{"formula": "triclinic Cd4 Hg3 Se2 Te5", "sg": "#1", "case": "neutral vacancy on the Te sublattice (site 5 of 5), 28-atom cell, from the pure elements", "xc": "r2SCAN+D4", "formation enthalpy [eV]": 1.5}